First-principles data

crystal  symmetry  case  functional  remark  result
CuMg$_2$GaSe$_4$  I-42m, #121  Mg-site vacancy ($\mathrm{V_{Mg}}$)  HSE06  further charges may be stable  charge-state transition level (2+/0) referenced to the VBM 0.02 eV; charge-state transition level (2+/0) under the CBM 2.19 eV; charge-state transition level (0/-) referenced to the VBM 0.48 eV; charge-state transition level (0/-) under the CBM 1.74 eV; charge-state transition level (-/2-) referenced to the VBM 0.96 eV; charge-state transition level (-/2-) under the CBM 1.25 eV
(010) La$_2$Mg$_4$PtAg surface  Amm2, #38  outermost layer La$_2$Mg$_4$PtAg, subsurface La$_2$Mg$_4$PtAg  r2SCAN  -  mean in-plane tensile surface stress 0.5 N/m
Cu2HgGeSeS3  Cm  Li on Hg's site  r2SCAN with HSE06 band edges  -  charge-state transition level (0/-) referenced to the VBM 0.04 eV; charge-state transition level (0/-) under the CBM 0.90 eV
3R-molybdenum ditelluride  -  Te self-interstitial ($\mathrm{Te_{i}}$)  r2SCAN+rVV10 with HSE06 band edges  further charges may be stable  charge-state transition level (2+/0) referenced to the VBM 0.17 eV; charge-state transition level (2+/0) under the CBM 1.07 eV; charge-state transition level (0/-) referenced to the VBM 1.09 eV; charge-state transition level (0/-) under the CBM 0.15 eV
(10-10) Hf$_2$Ti$_3$N$_4$ surface  P-3m1, #164  outermost layer Hf (out of HfTiN), subsurface TiN (out of HfTiN) and TiN$_2$  r2SCAN  -  surface energy σ 2.64 J/m2
CuNb$_{13}$O$_{33}$  C2/m, #12  H interstitial ($\mathrm{H_{i}}$)  HSE06  By its imaginary polar vibration the perfect crystal would distort at 0 K, and these numbers are for the undistorted form  charge-state transition level (+/0) referenced to the VBM 1.97 eV; charge-state transition level (+/0) under the CBM 0.00 eV
(110) UAu$_2$In surface  Fm-3m, #225  outermost layer UAu$_2$In, subsurface UAu$_2$In  r2SCAN  -  surface energy σ 1.12 J/m2
SrLaMgTaO6  Pc  interstitial H, in the growth that favours it most  r2SCAN with HSE06 band edges  -  formation energy (charge +1, Fermi level at VBM) -1.66 eV; formation energy (charge -1, Fermi level at VBM) 6.42 eV